Calculated properties

Task: estimate the scalar-relativistic r²SCAN result for a pair of neutral C and Ti atoms in vacuum (lowest-energy spin-unrestricted solution found).
Answer: expectation value of S² (1.4 Å apart) 0.20

Task: estimate the r2SCAN result for wurtzite GaN co-doped with Ca (25% of cation sites) and Ta (12.5% of cation sites) (fully relaxed, one Ga30Ca12Ta6N48 SQS, uniform switching through the layered hexagonal (P6_3/mmc) structure) (remark: the same calculation in r2SCAN+rVV10 missed its lab check; real films switch at far lower fields).
Answer: intrinsic coercive field from the path's steepest slope (forward) 23.2 MV/cm and intrinsic coercive field from the path's steepest slope (backward) 23.2 MV/cm

Q: What does HSE06 on r²SCAN geometries give for an In atom (bonded to 6 O at 2.13 to 2.42 Å) in In2O3 in the amorphous state (undefected host, quenched structure no. 3) (remark: such values missed their lab check, which had only other elements; a learned potential made the glass)?
A: The quadrupole coupling C_Q of ¹¹⁵In is 140 MHz.

Q: What does r²SCAN+rVV10 on rescaled rev-vdW-DF2 geometries give for In_Cu in CuAl2(001) (θ phase, Al-terminated, site depth 3.5 Å) (remark: the same calculation in rev-vdW-DF2 missed its lab check on pure metals)?
A: The substitution energy (In taken from gaseous InH3 minus 3/2 H2, Cu returned to solid Cu) is 0.12 eV.